1. Na₁₀TaGaP₆ [Pc]: DFT-r2SCAN magnetization M 0.00 μB per atom
2. Sr₂MgCl₆ [P3̄]: r2SCAN+rVV10 magnetization M 0.00 μB per atom
3. NaLiSr₄Co₁₆Al₁₂Si₄ [P4mm]: DFT-r2SCAN magnetization M 0.00 μB per atom
4. Sc₂O₂(SeO₃) [P2₁/c]: DFT-r2SCAN magnetization M 0.00 μB per atom
5. Rb₃VTeSe₃ [Pnma]: r2SCAN+rVV10 magnetization M 0.00 μB per atom
6. Ag2ZnSnS4 [Pc]: r2SCAN+rVV10 magnetization M 0.00 μB per atom
7. NaSr₂Hf₄Zn₁₂ [R3m]: r2SCAN+rVV10 magnetization M 0.00 μB per atom
8. Ta₈Nb₄N₁₁ [R3̄m]: DFT-r2SCAN magnetization M 0.00 μB per atom
9. Sr₂BeSb₂ [I4̄2d]: r2SCAN+rVV10 magnetization M 0.00 μB per atom
10. GdIn₁₇GeSe₈S₉ [R3m]: r2SCAN+rVV10 (remark: the magnetic order is undecided) magnetization M 0.19 μB per atom
11. Ba6Ti4O13(O2) [Pmma]: r2SCAN+rVV10 magnetization M 0.00 μB per atom
12. PdRhSe2S2 [Pca21]: DFT-r2SCAN magnetization M 0.00 μB per atom